substitutional Mo on Si sites at the (114)[11̄0] symmetric tilt grain boundary of C11b-MoSi₂, areal concentration: one antisite defect in every 0.81 nm² by DFT-PBEsol (remark: not checked against measurements) → E_seg at the most stable segregation site, relative to a substitutional site in bulk MoSi₂ (negative if bound) -3.20 eV